With r2SCAN+U, we obtain for CrVWO6 in P42nm a volume per atom of 10.5 Å^3/atom. With r2SCAN+rVV10, we obtain for a Cs₂GeTe₃(201̄) slab in C2/m, #12 a surface energy σ of 0.21 J m⁻². With r²SCAN, we obtain for the (11-24) surface of CaAs2O6 in P63/mcm a surface energy σ of 0.95 J m⁻². Calculations on a Hf₃ON(013) slab in Fddd, #70 with PBEsol yield a WF of 3.05 eV. Calculations on a Li₂Ti₃Pd₂AuIn₂Al(110) slab in I4̄m2, #119 with r²SCAN yield a surface energy σ of 1.70 J m⁻². With r2SCAN+DMFT at 600 K with a fixed double counting, paramagnetic, with an assumed rate for phonons, we obtain for Ti₅Fe₇Sb₄ in P4̄3m, #215 (double counting: fixed, bands: r2scan, kelvin: 600) a DMFT-calculated specific electrical resistance at 600 K of 236 μΩ cm. Calculations on ThPo₄Te in Cmcm, #63 with r2SCAN+D4 yield a volume per atom of 41.6 Å^3/atom. Calculations on a Li₂Ti₃Pd₂AuIn₃(011̄1) slab in P3m1, #156 with r²SCAN yield a surface energy σ of 1.45 J m⁻².